DFT results

Crystal & Theory & Remark & Result \\
\hline
Ag (111)–calcite-structured CaCO$_3$ (10−14) interface & r2SCAN+rVV10 & this method failed a lab check: a work of adhesion's change between two substrates & ideal work of separation 0.50 J m⁻²; effective work of adhesion min(W$_{sep}$, 2γ_metal) 0.50 J m⁻²; contact angle θ 127 ° \\
CdF$_2$ (111) (Fm-3m) covered by Sb$_2$Te$_3$ (0001) (R-3m) & r2SCAN+rVV10 & - & ideal work of separation 0.31 J m⁻²; shortest film–substrate distance 3.04 Å; interface dipole potential -0.51 eV \\
Ni (100) (Fm-3m) covered by Zr$_3$AlN (010) (Cmcm) & r2SCAN+rVV10 & - & ideal work of separation 4.61 J m⁻²; shortest film–substrate distance 2.24 Å; CPD -1.05 eV \\
SrAgP (10-10) (P6$_3$/mmc) covered by NaCl (110) (Fm-3m) & r2SCAN+rVV10 & - & ideal work of separation 0.32 J m⁻²; shortest film–substrate distance 2.83 Å; interface dipole potential -1.50 eV \\
Si (100) (Fd-3m) covered by BaWO$_4$ (001) (I4$_1$/a) & r2SCAN+rVV10 & - & ideal work of separation 0.97 J m⁻²; shortest film–substrate distance 1.76 Å; interface dipole potential -1.75 eV \\
GeTe (100) (Fm-3m) covered by Ni$_3$Se$_2$ (10-11) (R32) & r2SCAN+rVV10 & this method failed a lab check: work of separation & ideal work of separation 0.93 J m⁻² \\
Fm-3m MgSe(100) on P42/mnm SnO2(100) & r2SCAN+rVV10 & - & ideal work of separation 0.60 J m⁻²; shortest film–substrate distance 2.00 Å; interface dipole potential -0.87 eV \\
P63/mmc Mg(10-11) on F-43m SiC(110) & r2SCAN+rVV10 & this method failed a lab check: work of separation & ideal work of separation 2.30 J m⁻² \\